First-principles data

Compound & Case & Method & Remark & In 3d core-level shift (CLS) from the mean In binding energy in the pristine film [eV] \\
\hline
amorphous InGaZnO4 of low density (5.24 g/cm³) & In atom (with a share of the trapped electrons; neighbours O at 2.10, 2.19, 2.34 and 2.63 Å; nearest metal Zn at 2.86 Å; 2.0 Å from the defect) at an O vacancy holding one H (charge -1; as H on metal; the missing O was bonded to 1 In, 2 Ga and 1 Zn; nearest metals Zn at 1.6 Å, In at 2.0 Å, Ga at 2.3 Å, In at 3.2 Å and Ga at 3.4 Å) & LAK ΔSCF on r2SCAN geometries & not checked against measurements; a learned potential made the glass; it may ionize in a larger cell; metals trap two of the electrons, and in HSE06 such forms are almost never as stable as charge +1; without the cell's charged background, about 0.2 eV higher per unit of positive charge & -0.89 \\